Calculated properties

r²SCAN predicts that the (001) facet of chromium disilicide (CrSi2) (space group Fddd, orthorhombic) (10.5 Å film) has a surface energy of 1.6 J/m².
BLYP predicts that the Pt2Ta (110) surface (space group Immm, orthorhombic) (11.4 Å film) (remark: doubtful: it includes the strain energy of another functional's geometry) has a surface energy of 0.9 J/m².
HSE12s predicts that the Al2CaPd4Y (11-20) surface (space group P-6m2, hexagonal) (6.5 Å film) (remark: doubtful: it includes the strain energy of another functional's geometry) has a surface energy of 1.2 J/m².
HSE06 predicts that the (10-10) surface of TaIrAl (space group P-62m) (6.4 Å film) (remark: doubtful: it includes the strain energy of another functional's geometry) has a surface energy of 2.8 J/m².
MACE-MPA-0 (machine-learned potential) predicts that the Rh2SiTi (100) surface (space group I4/mmm, tetragonal) (7.8 Å film) has a surface energy of 2.1 J/m².
r²SCAN gives the Co2Fe3Ni7 (001) surface (space group C2, monoclinic) (12.1 Å film) (remark: doubtful: it includes the strain energy of another functional's geometry) a surface energy of 2.4 J/m².
optB88-vdW predicts that the N5Sc4Ti (110) surface (space group I4/mmm, tetragonal) (6.6 Å film) (remark: doubtful: it includes the strain energy of another functional's geometry) has a surface energy of 1.5 J/m².
PET-OMat-S (machine-learned potential) predicts that the NiRu2 (001) surface (space group Cmcm, orthorhombic) (6.3 Å film) has a surface energy of 2.4 J/m².
PBEsol gives the Hf3P4Ti (11-20) surface (space group P3m1, trigonal) (7.2 Å film) a surface energy of 1.9 J/m².
r²SCAN gives the (110) surface of AgCu2 (space group I4/mmm) (9.6 Å film) a surface energy of 1.3 J/m².
PBEsol predicts that the Mg5Sc4 (100) surface (space group I4/mmm, tetragonal) (9.4 Å film) has a surface energy of 1.1 J/m².
PBEsol gives the Al2In3N2P3 (100) surface (space group Imm2, orthorhombic) (3.8 Å film) a surface energy of 0.7 J/m².
HSE06 gives the Be3O4Zn (100) surface (space group I-42m, tetragonal) (10.0 Å film) a surface energy of 3.1 J/m².
PBEsol predicts that the (100) surface of In5AsSb4 (space group I-4) (15.2 Å film) has a surface energy of 0.6 J/m².
PBEsol predicts that the CHfN4Zr4 (010) surface (space group Imm2, orthorhombic) (4.6 Å film) has a surface energy of 1.7 J/m².
HISS+SOC predicts that the AuInScZn (110) surface (space group F-43m, cubic) (11.7 Å film) (remark: doubtful: it includes the strain energy of another functional's geometry) has a surface energy of 1.0 J/m².